WC run on Ba1 Mg2 P4 Sr3 [Cm] (remark: doubtful: it includes the strain energy of another functional's geometry) finished: E_form = -1.05 eV per atom
RPA@r2SCAN run on Bi1 Cs1 H1 Sc1 [P3m1] finished: E_form = -0.48 eV per atom
MACE-MPA-0 (machine-learned potential) run on Ga1 Hg3 Sr1 [I4mm] finished: E_form = -0.32 eV per atom
rev-vdW-DF2 run on Ag1 Hf2 Pd3 [P4mm] (remark: doubtful: it includes the strain energy of another functional's geometry) finished: E_form = -0.72 eV per atom